DFT results

When Heusler Ni2TiGa (space group Fm-3m, no. 225) is calculated with DFT (r2SCAN), the states at the Fermi level is 0.84 per eV per atom. When LaTcRhSi2 (space group I-4m2) is calculated with DFT (r2SCAN), the states at the Fermi level is 0.46 per eV per atom. When YScGa6 (space group P-6m2, no. 187) is calculated with DFT (r2SCAN), the states at the Fermi level is 0.28 per eV per atom. When TiFeCoZn (space group Pmmm, no. 47) is calculated with DFT (r2SCAN), the states at the Fermi level is 0.29 per eV per atom. We ran r2SCAN+rVV10 on LaBi2Cu2O4Se2 (space group I4/mmm, no. 139) and found that its states at the Fermi level is 0.21 per eV per atom. When Co5RhPt2 (space group I4mm, no. 107) is calculated with DFT (r2SCAN), the states at the Fermi level is 0.53 per eV per atom. When VPd5Pt4 (space group C2/m) is calculated with DFT (r2SCAN), the states at the Fermi level is 0.94 per eV per atom. We ran DFT (r2SCAN) on Sr2InGe (space group Amm2, no. 38) and found that its states at the Fermi level is 0.28 per eV per atom. We ran DFT (r2SCAN) on BaAu4Sn6 (space group P-6m2) and found that its states at the Fermi level is 0.36 per eV per atom. We ran DFT (r2SCAN) on Ti2Sb (space group I4/mmm, no. 139) and found that its states at the Fermi level is 0.74 per eV per atom. We ran DFT (r2SCAN) on TiPd2Au3 (space group P2_1/m, no. 11) and found that its states at the Fermi level is 0.45 per eV per atom. When Zr5Ge3Si (space group P63/mcm) is calculated with DFT (r2SCAN), the states at the Fermi level is 0.44 per eV per atom.